First-principles data

Sc3C2 (space group P-3m1) was studied in rev-vdW-DF2, where its calculated band gap equals 0.0 eV. Cd6S5Se (space group P-3m1) was studied in TASK, where its calculated band gap equals 0.8 eV. AlZnSn (space group P63mc) was studied in r2SCAN, where its calculated band gap equals 0.0 eV. Within HSE06, Ga5Sb3N6As2 (space group P3m1) (on the lattice of Ga5Al3N6As2) is found to have a calculated band gap of 0.0 eV. Within HSE06, SmGaSe2 (space group Pm) is found to have a calculated band gap of 0.0 eV. Within r2SCAN, D023 Pd3In (+2% uniaxial strain along [001], other dimensions held) is found to have a calculated band gap of 0.0 eV. BaMgCdGe2 (space group F222) was studied in HISS, where its calculated band gap equals 0.0 eV. Within TASK, CuGaSSe (space group I212121) (on the lattice of CuInSSe) is found to have a calculated band gap of 0.8 eV. Measurements on unstrained CuGaSSe (I-42d) find an optical gap of 1.92 eV (absorption).